La-doped rutile TiO₂ with 2 La replacing Ti and 1 O vacancy per 8 formula units, most stable configuration found, (101)-oriented film coherently strained on SnO₂, P1 symmetry, axes of the ideal rutile cell, monodomain, 0 K, fixed strain by DFT (LDA) (remark: the same calculation in r2SCAN+rVV10 missed its lab check; the rutile cell is probably only metastable; the rutile cell is partly reconstructed; for one orientation of the dopants; undoped rutile TiO2 comes out much too soft) -> secant permittivity along the film normal between ±1 MV/cm 26.8, induced out-of-plane polarisation at a field of 1 MV/cm, in the stiffer sense 2.28 μC cm⁻², out-of-plane Wst at 1 MV/cm (stiffer field polarity) 1.14 J/cm³